DFT results

Within r²SCAN, the triclinic CsVSSe₂ (010) surface in P1̄, no. 2 (t_film = 13.1 Å) is found to have an electron affinity (EA) of 2.85 eV.

Within GGA-PBEsol, hexagonal ordered Ba₀.₅Ca₀.₅GaSi in P6₃/mmc, no. 194 is found to have a near-Fermi-level density of states (DOS, window half-width ≈ 0.4 eV) of 0.370 states/eV per atom.

Within HSEsol+SOC, the cubic ThNiPb (110) surface in F4̄3m, no. 216 (t_film = 13.9 Å) is found to have an electron affinity (EA) of 3.41 eV.

Sc substituting for Co in C15 TiCo2 in Fd-3m (1 in 16) was studied in r²SCAN, where its substitution energy E_sub equals 1.16 eV.

A S substitutional on As (next to 1 As) in orthorhombic ordered In₀.₅Al₀.₅As in Amm2, no. 38 (site fraction 1/18) was studied in GGA-PBEsol, where its near-Fermi-level density of states (DOS, window half-width ≈ 0.4 eV) equals 0.339 states/eV per atom.

The (100) surface of In2GaTe3 in C2/m (12.8 Å film) was studied in r²SCAN, where its near-Fermi-level density of states (DOS, window half-width ≈ 0.2 eV) equals 0.348 states/eV per atom.

A neutral Cr-on-Pd antisite defect (site 2 of 5) in tetragonal CrPd₁₄Te in P4/mmm, no. 123 (pure-element reservoirs, 32-atom supercell) was studied in GGA-PBEsol, where its ΔEf equals -0.02 eV.

A neutral vacancy on the Zn sublattice (next to 1 Se and 3 Te) in orthorhombic ordered Hg₀.₂₅Zn₀.₇₅Se₀.₂₅Te₀.₇₅ in Amm2, no. 38 (supercell of 32 atoms) was studied in r²SCAN, where its average nearest-neighbor outward relaxation at the defect site equals -0.120 Å and its maximum host-atom displacement equals 0.354 Å.